## AuIn4PtY2 (Amm2)
r²SCAN results
intensity reflection coefficient at 450 nm: 54 %
intensity reflection coefficient at 550 nm: 56 %
intensity reflection coefficient at 633 nm: 59 %
intensity reflection coefficient at 650 nm: 59 %

## CuGa2PdY (I-4m2)
r²SCAN results
intensity reflection coefficient at 450 nm: 32 %
intensity reflection coefficient at 550 nm: 59 %
intensity reflection coefficient at 633 nm: 75 %
intensity reflection coefficient at 650 nm: 78 %

## BaCaMgIn (F-43m)
r²SCAN results
intensity reflection coefficient at 450 nm: 60 %
intensity reflection coefficient at 550 nm: 63 %
intensity reflection coefficient at 633 nm: 58 %
intensity reflection coefficient at 650 nm: 58 %

## Cu5Ga4Mg2 (Fmmm)
r²SCAN results
intensity reflection coefficient at 450 nm: 63 %
intensity reflection coefficient at 550 nm: 70 %
intensity reflection coefficient at 633 nm: 73 %
intensity reflection coefficient at 650 nm: 73 %